Calculated properties

| Formula | Space group | System | Method | Remark | Result | observed |
|---|---|---|---|---|---|---|
| Cd3SeTe2 | No. 156 | -3.6% uniaxial deformation along [0001], cell otherwise fixed | PET-MAD-S 1.6 (machine-learned potential) | - | lowest optical phonon at the zone centre (negative if imaginary) 16.05 cm⁻¹ | - |
| Mg2HfGeO6 | No. 146 | - | DFT-PBE | - | volume 10.9 Å³ per atom | - |
| Ge3Si7 | No. 8 | uniaxial [010] strain of -0.8% | HSE06@PBE | - | calculated band gap 0.93 eV | Si0.70Ge0.30 (alloy, amorphous): optical gap 1.5 eV (film, hydrogenated (a-Si1-xGex:H)) |
| TaTe2 (tantalum ditelluride) | - | nanosheet | DFT-r2SCAN | - | lowest optical phonon at the zone centre (negative if imaginary) 97.78 cm⁻¹ | - |
| GeBi3SbS7 | No. 156 | - | optB86b-vdW | - | calculated smallest direct gap 0.570 eV | - |
| Ga4P3N | No. 38 | - | GFN1-xTB (tight binding) | without LO-TO splitting | highest zone-center phonon frequency 366 cm⁻¹ | - |
| MgSn2O5 | Cmcm | - | SevenNet-0 (machine-learned potential) | - | volume 13.5 Å³ per atom | - |
| Ta3SbS10 | No. 6 | - | DFT-PBE | - | formation energy -0.49 eV per atom | - |